Calculated properties

Q: What does PBE0@PBE give for GaAl2P3 (space group I-4m2) (+2% biaxial strain in the (100) plane, other dimensions held)?
A: The calculated bandgap is 2.87 eV.

Q: What does GGA-PBE give for In<sub>2</sub>GaAs<sub>2</sub>Sb (space group #44) (ε<sub>biax</sub> = -0.75% in the (001) plane)?
A: The largest As–ligand distance in the first coordination shell is 2.681 Å and the ε<sub>⊥</sub> (normal to the (001) plane) is 0.726 %.

Q: What does GGA-PBEsol give for Ta2Nb2AsP3 (space group C2)?
A: The cell parameter a is 4.735 Å, the cell length b is 11.36 Å, the c is 4.734 Å, the theoretical density is 9.330 g cm⁻³, the average nearest-neighbor distance ⟨d<sub>NN</sub>⟩ is 2.523 Å and the lattice angle β of the conventional cell is 90.23 deg.

Task: estimate the GGA-PBEsol result for TaVO<sub>5</sub> (space group #11) (+6.75% shear deformation between [100] and [010]).
Answer: average nearest-neighbor distance ⟨d<sub>NN</sub>⟩ 1.791 Å, min. Ta–1NN distance 1.882 Å and largest Ta–ligand distance in the first coordination shell 2.219 Å

Q: What does LDA give for FeVO<sub>4</sub>-II?
A: The total magnetic moment per atom is 0.70 μB/atom.

Task: estimate the GGA-PBE result for La<sub>2</sub>YAlO<sub>6</sub> (space group #156).
Answer: heat of formation -3.09 eV atom⁻¹

Task: estimate the PET-OMat-S (machine-learned potential) result for In<sub>3</sub>Al<sub>2</sub>As<sub>2</sub>Sb<sub>3</sub> (space group #44) (uniaxially strained by -1% along [001]).
Answer: mean atomic volume 31.0 Å^3/atom

Q: What does PET-OMAD-S (machine-learned potential) give for HgZnSe<sub>2</sub> (space group #156)?
A: The Voigt–Reuss–Hill shear modulus is 19.08 GPa, the modulus of elasticity (Hill average) is 51.30 GPa, the elastic constant C<sub>11</sub> is 77.39 GPa, the elastic constant C<sub>12</sub> is 43.49 GPa, the elastic constant C<sub>13</sub> is 38.65 GPa and the elastic constant C<sub>33</sub> is 100.9 GPa.